Simulation summary

Mg3MoN4 [C2/m], (001) surface, 12.1 Å film by r²SCAN+D3(BJ) → electron affinity (EA) 2.18 eV